* Ag2TaNb5O16 [P1]: r²SCAN+D3(BJ) mean electron effective mass 1.68 m_e
* SnTaNbSO5 [Cm]: DFT-PBEsol mean electron effective mass 0.95 m_e
* ordered Mg0.75Zn0.25Se [R-3m, #166]: DFT-r2SCAN mean electron effective mass 0.28 m_e
* InGaAlBAsN3 [P1]: optB88-vdW mean electron effective mass 0.23 m_e
* PbAt2 [P63mc]: mTASK mean electron effective mass 0.30 m_e
* Ba2La2O2S3 [C2/m, #12]: DFT-r2SCAN mean electron effective mass 0.77 m_e
* Al2SnSe [I-42d]: DFT (LDA) mean electron effective mass 0.07 m_e
* Ba2HfSe4 [I4/mmm, #139]: mBEEF mean electron effective mass 0.26 m_e
* GaAl3As2Sb2 [P-4m2, #115]: DFT-r2SCAN mean electron effective mass 0.13 m_e
* YIn3GaN5 [R3m]: AM05 mean electron effective mass 0.08 m_e
* Ag2ZnGeTe4 [I-4, #82]: DFT-HSE06 mean electron effective mass 0.09 m_e
* Pb2CaS3 [P-3m1, #164]: GLLB-SC (remark: doubtful) mean electron effective mass 0.29 m_e